Simulation summary

Be3CdS2Se2 (P3m1, no. 156), under an applied pressure of 8 GPa by SevenNet-l3i5+D3(BJ) (machine-learned potential) -> volume 16.0 A^3/atom